When the W$_{\mathrm{C}}$ defect in cubic diamond (C) (charge -1, spin 1/2, about D2d symmetry, nucleus: C with 4 C at 1.54 to 1.56 Å, 2.96 Å from the atom with the most spin, mean of 4 alike) is calculated with DD-PBE0 on HSE06 geometries, the carbon-13 contact hyperfine coupling is 2.88 MHz, the ¹³C anisotropic hyperfine parameter b (A∥ = a + 2b) is 0.71 MHz and the N↑ − N↓ in the atom's Voronoi cell is 0.005 electrons.